compound; space group; system; method; energy required to release solid arsenic [eV per As atom]; first-stage gravimetric arsenic release capacity [%]
iridarsenite (iridium diarsenide); No. 14; species: As; r2SCAN+rVV10; 0.84; 43.8